Calculated properties

Within HSE06-D3(BJ)//r2SCAN+rVV10, the ligand transfer F* + Sn(CH3)4 → CH3* + SnF(CH3)3, which hands CH3 to a top Hf atom (originally bonded to 6 F) on HfF4(100) (1.52 nm² cell) (remark: not checked against measurements) is found to have an energy of the deepest well located, relative to the separated reactants of -0.75 eV and a reaction energy from the most stable bound state found to the separated products of 1.91 eV. Within r²SCAN, an O atom (bonded to 3 In and 1 Zn; 2.86 Å from the defect) at an O vacancy holding one H (charge -1; as H on metal; the missing O was bonded to 3 In and 1 Zn; nearest metals In at 1.9 Å, In at 2.1 Å, In at 2.6 Å, Zn at 2.7 Å and In at 2.9 Å) in amorphous In-Zn-O with In:Zn = 2:1 (remark: such values missed their lab check; a learned potential made the glass; it may ionize in a larger cell; metals trap two of the electrons, and in HSE06 such forms are almost never as stable as charge +1) is found to have a ¹⁷O quadrupolar coupling constant C_Q of -1.21 MHz and an EFG asymmetry parameter η of 0.46. A Mn-for-Zn substitution in wurtzite zinc oxide (neutral defect with 5 unpaired electrons, concentration 1 × 10²⁰ cm⁻³) was studied in r2SCAN + T-matrix and Boltzmann transport (remark: this method missed its lab check; leaves out scattering by the defect's spin or reorientation), where its mean phonon-defect scattering rate at 1.5 THz (mass perturbation only) equals 0.024 ns⁻¹, its mean phonon-defect scattering rate at 2 THz (mass perturbation only) equals 0.086 ns⁻¹, its mean phonon-defect scattering rate at 3 THz (mass perturbation only) equals 1.2 ns⁻¹ and its mean phonon-defect scattering rate at 4 THz (mass perturbation only) equals 2.2 ns⁻¹. Within DD-PBE0 on HSE06 geometries, the Ti–H complex (Ti_Hf–Hᵢ) in HZO in Pc, no. 7 (polar orthorhombic phase, Hf and Zr in alternate (001) planes, charge 0, spin 1/2, about C1 symmetry, nucleus: Zr with 7 O at 2.04 to 2.26 Å, 3.33 Å from the atom with the most spin) (remark: hardly checked against measurements for such a metal; the isotropic part lacks core polarization) is found to have a Zr-91 spin-dipolar hyperfine constant A_dip (A∥ = A_iso + 2A_dip) of 0.20 MHz. Within HSE06 ΔSCF on r2SCAN+rVV10 geometries, a Cl atom (bonded to Ti, and to Al of the surface; one of 2 alike) of intact adsorbed TiCl4 on bare amorphous Al2O3 (coverage 0.90 per nm²) (remark: its lab check passed, but had no case like this; one small patch, and a learned potential made the glass; at best metastable, as a reacted form is lower) is found to have a BE(Cl 2p3/2) relative to E_vac of the surface prior to adsorption (single-line experimental calibration) of 205.38 eV. Within RPBE//r2SCAN+rVV10, the ligand transfer F* + Zn(C2H5)2 → C2H5* + ZnF(C2H5), which hands C2H5 to a top Al atom (originally bonded to 5 F) on non-crystalline AlF₃ (surface unit cell of 1.39 nm²) (remark: r2SCAN+rVV10 missed its lab check on barriers; a lower path may exist; a more strongly bound state lies off this path; one site of one small amorphous model; the barrier may be largely the molecule's release from another site; the saddle may be that of another motion) is found to have an effective barrier including desorption, defined as the largest rise from any state to a later state of 0.88 eV. C bound to the N vacancy in molybdenum mononitride in Pnma, no. 62 (C coordinated by 6 Mo) was studied in RPBE on rescaled r2SCAN geometries (remark: not checked against measurements), where its binding energy of interstitial carbon to the vacancy excluding ZPE (positive for attraction) equals 4.05 eV and its C–vacancy binding energy (relative to interstitial C, positive for attraction, with r2SCAN ZPE correction) equals 4.05 eV. An In atom (bonded to 6 O; 3.54 Å from the defect) at interstitial H (charge -1; as H on metal; nearest metals Zn at 1.7 Å, Zn at 1.8 Å, Zn at 2.8 Å, Zn at 3.1 Å and In at 3.5 Å) in amorphous In-Zn oxide (In:Zn = 1:1) was studied in HSE06 on r2SCAN geometries (remark: such values missed their lab check, which had only other elements; a learned potential made the glass; usually not the lowest form at this charge), where its ¹¹⁵In quadrupole coupling C_Q (eQV_zz/h) equals -133 MHz. Within r2SCAN ΔSCF on r2SCAN+rVV10 geometries, a surface Ti atom (bonded to 5 N, and to C of the adsorbate; 0.1 Å above the adsorbate-free surface's top heavy atom; one of 2 alike) beside the adsorbed product of the step InMe2* → InMe* + Me* (earlier: InMe3 dissociates at its bond to Me) on bare TiN (100) substrate (coverage 0.86 × 10¹⁴ cm⁻²) (remark: its lab check passed, but had no case like this; the program warned about the relaxation's electronic state; the product may have lower forms) is found to have a ΔE_B(Ti 2p3/2) relative to the substrate line of 0.44 eV, an initial-state contribution to the Ti 2p3/2 core-level shift relative to the substrate peak of 0.40 eV and a core-hole screening contribution to the Ti 2p3/2 BE shift relative to the substrate signal of 0.04 eV. An O atom (of a hydroxyl; neighbours In at 2.23 Å (which has 6 O), In at 2.26 Å (5 O), In at 2.40 Å (6 O); H at 0.984 Å; 0.98 Å from the defect) at interstitial H (charge +1; as a hydroxyl; nearest metals Ga at 2.5 Å, In at 2.6 Å, In at 2.6 Å, In at 2.8 Å and Zn at 3.2 Å) in amorphous multicomponent oxide with In, Ga and Zn cations in a mole ratio of 2:3:1 was studied in HSE06 ΔSCF on r2SCAN geometries (remark: a learned potential made the glass; includes a lasting rearrangement of the glass; without the cell's charged background, about 0.2 eV higher per unit of positive charge), where its O 1s core-level binding energy shift relative to the O average in the defect-free film equals 1.34 eV. An O atom (bonded to 2 In and 2 Ga; to 1 In and 2 Ga without the defect; 2.99 Å from the defect) at interstitial H (charge -1; as a hydroxyl; nearest metals Ga at 2.4 Å, Ga at 2.7 Å, In at 2.8 Å, In at 3.0 Å and Ga at 3.1 Å) in amorphous multicomponent oxide with In, Ga and Zn cations in a mole ratio of 1:4:1 was studied in LAK on r2SCAN geometries (remark: such values missed their lab check; a learned potential made the glass; metals trap two of the electrons, and in HSE06 such forms are almost never as stable as charge +1), where its ¹⁷O quadrupolar coupling constant C_Q equals 2.04 MHz. Within HISS, the N interstitial in carbon in Fd3̄m, no. 227 (μ_tot(q = +1) = 0 μB, μ_tot(q = 0) = 1 μB) (remark: this method missed its lab check) is found to have a transition level ε(+/0) measured from the VBM of 0.92 eV and a transition level ε(+/0) measured down from the CBM of 5.10 eV. Within transition-state theory with Eckart tunneling on CCSD(T)//ωB97X-D3(BJ), Ta(OH)₂Br₃ + H₂O → Ta(OH)₃Br₂ + HBr (gas-phase protonolysis) (remark: the same calculation in ωB97M-V missed its lab check on rates; a lower saddle may exist; its basis overbinds saddles with such heavy atoms, so the barrier is probably too low) is found to have a log10 k at 100 °C (high-pressure limit, k in cm³ molecule⁻¹ s⁻¹) of -14.0, a log10 k at 200 °C (high-pressure limit, k in cm³ molecule⁻¹ s⁻¹) of -14.1, a log10 k at 300 °C (high-pressure limit, k in cm³ molecule⁻¹ s⁻¹) of -14.1 and a log10 k at 400 °C (high-pressure limit, k in cm³ molecule⁻¹ s⁻¹) of -14.1. Within r²SCAN, an O atom (bonded to 1 In and 3 Zn; 2.91 Å from the defect) at an O vacancy holding one H (charge -1; as H on metal; the missing O was bonded to 1 In and 3 Zn; nearest metals Zn at 1.6 Å, Zn at 1.9 Å, In at 2.1 Å, Zn at 2.5 Å and Zn at 3.1 Å) in amorphous In-Zn-O with In:Zn = 1:5 (remark: not checked against measurements; a learned potential made the glass; it may ionize in a larger cell; metals trap two of the electrons, and in HSE06 such forms are almost never as stable as charge +1; without the cell's charged background, about 0.2 eV higher per unit of positive charge; with the core hole its sign may differ) is found to have an initial-state O 1s core-level binding energy shift relative to the O average in the defect-free film of -0.28 eV and a change in the atom's initial-state O 1s binding energy on introducing the defect of -0.17 eV. the first transition state in the aqueous cleavage of the Si-N bond of SiF₃-N(SiH₃)₂ (a cluster model of silicon nitride) by acid hydrolysis with H₃O⁺ (6 further explicit waters, etchant at 1 mol/L, associative path; at this point: Si-O forms) was studied in B3LYP-D4/C-PCM, where its Si-N bond distance (bond to the leaving group) equals 1.692 Å, its imaginary-mode frequency ν_i (magnitude) equals 123 cm⁻¹, its length of the partially formed Si-O bond equals 2.300 Å and its bond angle between the attacking and departing groups equals 88 °. Within r2SCAN with HSE06 band edges + a polaron self-interaction correction, a Sr-for-Al substitution in InAl₇N₈ in Cm, no. 8 (ordered-alloy cell, site 2a, N coordination number 4, mean interatomic distance to these N atoms 1.91 Å) (remark: the host's gap may be too narrow; this method missed its lab check) is found to have a transition level ε(0/-) measured from the VBM of 1.41 eV and a transition level ε(0/-) measured down from the CBM of 3.12 eV.